Computed values

Ta11W3Pd2Se2 (P4mm, #99) by r²SCAN+rVV10 -> volume per atom 17.4 Å³/atom